DFT results

formula & symmetry & case & functional & remark & result \\
\hline
CaMgSi2O6 & C2/c & - & r2SCAN with HSE06 band edges & only lower bounds & p-type pinning energy E_pin(p) − E_VBM 1.55 eV; n-type Fermi-level limit below the conduction band edge 0.95 eV \\
zinc-blende boron arsenide & - & interstitial magnesium (Mg_{i}) diffusion, q=+2 & HSE06 & - & migration energy (E_m) for three-dimensional transport 2.14 eV \\
La5Li5Si4N12 & P-4b2 & (110) facet, outermost layer a half layer of La4N4, subsurface N & r²SCAN & - & E_SS − E_V (filled surface states) 0.17 eV; energy separation of unfilled surface states below the conduction-band bottom 0.54 eV; isotropic surface stress f (tensile positive) 1.5 N/m \\
Cu2SiTe3 & Imm2 & (011) facet, outermost layer Cu, subsurface Te and Cu & r2SCAN+rVV10 & - & E_vac − E_F 3.8 eV \\
InHgAsSe & R3m & (10-11) facet, outermost layer Hg, subsurface As & r2SCAN+rVV10 & - & E_vac − E_F 4.6 eV \\
T-YTaO4 & I41/a & Ti on Ta's site, in the growth that favours it most & r2SCAN with HSE06 band edges & - & formation energy with the Fermi level at midgap -0.32 eV \\
Ba3V1.5Nb0.5O8 & R-3m & disordered solid solution & HSE06 & - & computed electronic band gap 5.4 eV \\
ZnMgO2 & Pmc2_1 & O_{i} & r2SCAN with HSE06 band edges & further charges may be stable & unpaired-electron count n_unp at a net charge of +1 1; unpaired-electron count n_unp at a net charge of 0 0.00; unpaired-electron count n_unp at a net charge of -2 0.00 \\
V3SiC & Cmcm & Vac_{Si}^0, Si-rich limit & r²SCAN & - & formation energy 3.0 eV \\
BeZnTe2 & Pmn2_1 & F_{Te}, 2a (0, 0.1, 0.38), allowed μ_i giving the lowest defect ΔH_f & r2SCAN+rVV10 with HSE06 band edges & - & formation energy with the Fermi level at midgap 2.28 eV \\
silica & Cc & F_{O}, Wyckoff position 4a (0.44, 0.44, 0.02) & r2SCAN with HSE06 band edges & - & ZPL (h⁺ capture at q = 0) 4.82 eV; Franck–Condon relaxation energy on hole trapping by the 0 charge state 2.96 eV; mean phonon energy ħω for hole capture at q = 0 55 meV; lower limit of the Huang-Rhys parameter for hole capture at q = 0 53.8; classical nonradiative hole-trapping barrier (defect charge 0 before capture) 0.29 eV; PL peak position for radiative hole capture by the 0 charge state 1.87 eV \\
CsBi2Br7 & P-1 & (001) surface, ending in Br over Br and Bi, from the bulk band edges & r2SCAN+rVV10 & - & ionization energy 7.3 eV \\
zinc-blende silicon carbide & - & P_{Si}–V_{C} & HSE06 & - & pairing energy for E_F at the VBM (positive = bound) -0.93 eV; pairing energy for E_F at midgap (positive = bound) -0.47 eV; pairing energy for E_F at the CBM (positive = bound) 0.99 eV; pairing energy for neutral defects (positive = bound) 0.99 eV \\
Mg4TeSe2S & P-4m2 & Ni_{Mg}, on the 2g position, fractional coordinates 0, 0.5, 0.15 & r2SCAN+rVV10 with HSE06 band edges & - & ZPL (h⁺ capture at q = -1) 2.06 eV; Franck–Condon relaxation energy on hole trapping by the -1 charge state 0.25 eV; mean phonon energy ħω for hole capture at q = -1 35 meV; lower limit of the Huang-Rhys parameter for hole capture at q = -1 7.1; classical nonradiative hole-trapping barrier (defect charge -1 before capture) 3.34 eV; PL peak position for radiative hole capture by the -1 charge state 1.81 eV \\
UTeSe & Pnma & (101) facet, outermost layer Te, subsurface U & r2SCAN+rVV10 & - & surface formation energy 0.8 J m⁻² \\
MnCl2·H2O & Pnma & V_{H}^0, 4c site (0.45, 0.25, 0.15), under H-rich conditions & r2SCAN+U+rVV10 & - & formation energy 2.3 eV \\
Al9Co2Eu & P6/mmm & (11-20) facet, outermost layer a half layer of Al, subsurface 2 Al and EuCo2Al3 & r²SCAN & - & surface formation energy 1.5 J m⁻² \\
beta-Mo2SmRbO8 & - & H_{i}, in the growth limit that most favours this defect & r2SCAN with HSE06 band edges & - & formation energy at the VBM for charge state +1 -2.14 eV; formation energy at the VBM for charge state 0 1.72 eV; formation energy at the VBM for charge state -1 6.28 eV \\
wurtz-kesterite SnCdAg2S4 & - & (010) facet, outermost layer AgCdS2, subsurface SnS, from the bulk band edges & r2SCAN+rVV10 & - & ionization energy 6.0 eV \\
cubic scandium oxide & Ia-3 & N_{O}–Zr_{Sc} & PBE0 & - & pairing energy for N_{O}^2+ + Zr_{Sc}^+ ⇌ (N_{O}–Zr_{Sc})^3+ (positive = bound) -0.66 eV; pairing energy for N_{O}^+ + Zr_{Sc}^+ ⇌ (N_{O}–Zr_{Sc})^2+ (positive = bound) -0.21 eV; pairing energy for N_{O}^0 + Zr_{Sc}^+ ⇌ (N_{O}–Zr_{Sc})^+ (positive = bound) 0.08 eV; pairing energy for N_{O}^- + Zr_{Sc}^+ ⇌ (N_{O}–Zr_{Sc})^0 (positive = bound) 0.64 eV; pairing energy for N_{O}^- + Zr_{Sc}^- ⇌ (N_{O}–Zr_{Sc})^2- (positive = bound) 0.10 eV \\
double perovskite barium indium niobate & - & Tb replacing In, defect formation energy minimized over growth conditions & r2SCAN with HSE06 band edges & further charges may be stable & formation energy at the VBM for charge state 0 0.25 eV; formation energy at the VBM for charge state -2 10.56 eV \\
La2ZnTiO6 & P21/c & interstitial H, in the growth that favours it most & r2SCAN with HSE06 band edges & - & formation energy at the VBM for charge state +1 -1.33 eV; formation energy at the VBM for charge state -1 6.18 eV \\
MnP2O6 & C2/c & - & r2SCAN+U & - & total magnetic moment per atom 0.3 μB/atom \\
Ruddlesden–Popper Sn2Ba3O7 & - & K_{Ba}, 4e Wyckoff site, (x, y, z) = (0, 0, 0.19) & HSE06 & further charges may be stable & (+/0) CTL above the VBM 0.37 eV; (+/0) CTL below the CBM 3.17 eV; (0/-) CTL above the VBM 0.51 eV; (0/-) CTL below the CBM 3.03 eV \\